NpNiLi2O6 (P1); r2SCAN+U; other spins edge below the valence band top: 0.22 eV; other spins edge above the conduction band bottom: 0.63 eV
NbCeO4 (C2/c); r2SCAN+U; other spins edge below the valence band top: 2.91 eV; other spins edge above the conduction band bottom: 0.07 eV